{"compound": "Ga3AlBSb5", "space_group": "Imm2", "method": "PET-OMAD-S (machine-learned potential)", "arithmetic mean of the Voigt and Reuss shear moduli [GPa]": 31.41, "VRH-averaged elastic modulus E [GPa]": 79.51, "ν (Hill average)": 0.266, "HV (empirical estimate) [GPa]": 4.742, "aggregate compressional wave velocity VP [km/s]": 4.263, "S-wave velocity of the polycrystalline material [km/s]": 2.408}
{"compound": "VMo₂AlC₂", "space_group": "No. 194", "method": "DFT-LDA", "remark": "doubtful: it includes the strain energy of another functional's geometry", "enthalpy of formation [eV per atom]": -0.3}
{"compound": "MgSc2ZrO6", "space_group": "R3", "method": "evGW0@r2SCAN", "theoretical minimum direct band gap [eV]": 7.105}
{"compound": "NbAu₂", "space_group": "No. 71", "method": "WC", "enthalpy of formation [eV per atom]": -0.1}